Simulation summary

[r2SCANh] PbCu16Cd8Si8Te7S24 in Cm: crystal density = 4.92 g/cm³
[r2SCAN] Nb₂CuNa₃Sb₂O₁₂ in No. 2: ΔEf = -2.10 eV per atom
[RPBE against the same mixture relaxed again] WMg₃O₆ in No. 148, compare: mixture: RPBE energy relative to the mixture of competing phases = 12 meV/atom
[r2SCAN] Mo₄Cu₅O₁₂ in No. 12, (0 1 0) slab: specific surface energy = 0.81 J m⁻²
[r2SCAN] TaAuS₃ in No. 63: atomic volume = 18.6 Å^3/atom
[r2SCAN] Ti₁₂Li₈B₃₂F in No. 166: crystal density = 3.37 g/cm³, decomposition energy ΔEd (compound minus competing phases) = 20 meV/atom, cohesive energy Ec = 5.98 eV per atom, electronic DOS g(EF) = 0.11 per eV per atom
[r2SCAN+rVV10] BaMgSbF in P4/nmm: crystal density = 4.90 g/cm³, decomposition energy ΔEd (compound minus competing phases) = -34 meV/atom, cohesive energy Ec = 4.15 eV per atom
[r2SCAN] Ba₃KGeSe₃ in No. 217, spin-unpolarized: crystal density = 4.35 g/cm³, cohesive energy Ec = 4.08 eV per atom
[PBEsol] YLu₂SiC in No. 63: atomic volume = 19.8 Å^3/atom
[HSE06+D3] Mo₂BaO₅F₄ in No. 4: calculated VBM–CBM gap = 3.77 eV
[r2SCAN] W₃₅C₃₇ in No. 38: magnetization M = 0.00 μB/atom
[r2SCAN] WTiSiO₇ in No. 4: atomic volume = 16.6 Å^3/atom
[r2SCAN] Ti₂TaNb₂O₁₉P₃ in No. 1: stabilization energy due to electron self-trapping = 0.30 eV, electron polaron level depth (E_CBM − ε_pol) = 0.81 eV
[r2SCAN] Zn₉BeIr₁₀ in No. 8: ΔEf = -0.24 eV per atom
[r2SCAN] Cu₃AgO₄ in No. 65, (3 1 0) slab: specific surface energy = 0.81 J m⁻²
[r2SCAN] RuHf₂₉N₄₀ in No. 12 (remark: the magnetic order is undecided): maximum on-site magnetic moment = 1.09 μ_B, volume magnetization μ0M = 0.03 T, lowest energy among non-FM spin configurations, referenced to FM = 0.0 meV per magnetic atom
[r2SCAN] Au₂Ag in No. 164: ΔEf = -0.04 eV per atom
[r2SCAN] Al₂₀Sr₅BaSi₄ in No. 123, (0 0 1) slab: work function φ = 1.85 eV
[r2SCAN] BeRhMg₂B₅ in No. 55, (1 1 1) slab: specific surface energy = 1.89 J m⁻²
[r2SCAN] RuMgSb in No. 216, (1 1 0) slab: specific surface energy = 1.05 J m⁻²
[band alignment in G0W0 (on r2SCAN's bands)] Al₂C₃O₉ in No. 176, (101̄1) slab: ionisation energy of the most stable surface (G₀W₀) = 10.37 eV, depth of the G0W0 conduction band minimum below the vacuum level at the most stable surface = 0.74 eV
[LDA] Ni3SiTe5 in P31m: ΔEf = -0.19 eV per atom
[G0W0 from r2SCAN] Ga₂InS₄ in No. 44, start: r²SCAN: G0W0-corrected r2SCAN minimum direct band gap = 3.40 eV, Eg,dir − Eg (G0W0 on r2SCAN) = 0.08 eV
[HSEsol] Cu₇K₄₀AsO₁₆Se₈ in No. 44: atomic volume = 26.5 Å^3/atom
[r2SCAN+U] Mo₄MnMg₂Ba₈LiO₂₄ in No. 139 (remark: the magnetic order is undecided): maximum on-site magnetic moment = 3.33 μ_B, volume magnetization μ0M = 0.09 T, lowest energy among non-FM spin configurations, referenced to FM = 0.0 meV per magnetic atom
[r2SCAN] Ta2Te2O9 in Pbcn: magnetization M = 0.00 μB/atom
[r2SCAN+U] MoScO₃ in No. 161: maximum on-site magnetic moment = 1.71 μ_B, volume magnetization μ0M = 0.00 T, lowest energy among non-FM spin configurations, referenced to FM = -38 meV per magnetic atom
[rev-vdW-DF2] AlTe₂ in No. 164, (112̄2) slab (remark: perhaps lowered by a distortion): specific surface energy = 0.28 J m⁻²
[r2SCAN+rVV10] CdMg₃Sc₄Sb₄Te₄ in No. 123: shear modulus μ = 34 GPa, modulus of elasticity = 87 GPa
[r2SCAN] Gd6CmO12 in R-3: shear modulus μ = 63 GPa, modulus of elasticity = 164 GPa
[r2SCAN] Ga₂IrTa₇ in No. 10: shear modulus μ = 96 GPa, modulus of elasticity = 251 GPa
[r2SCAN+rVV10] Sc3Nb2Bi3 in P63/mcm, (11-20) surface: specific surface energy = 1.27 J m⁻²